Computed values

crystal  space group  method  remark  volumetric mass density [g/cc]
Sr2PtSe  P4/mmm  DFT (r2SCAN)  doubtful: two programs disagree under PBEsol  6.226